| compound | space group | case | method | lowest q = 0 optical phonon frequency ν_opt (minus sign if imaginary) [cm⁻¹] |
|---|---|---|---|---|
| MgBiSbF12 | P1 | +3% biaxial strain in the (001) plane, other dimensions held | PET-OMat-S+D3(BJ) (machine-learned potential) | 60.84 |